When Cs2CdZrO4 (I-4) is calculated with HSE06, the cell volume per atom is 22.1 A^3/atom.

When BiGaO3 (Cm) (under an applied pressure of 3 GPa) is calculated with HISS, the computed VBM–CBM gap is 3.77 eV.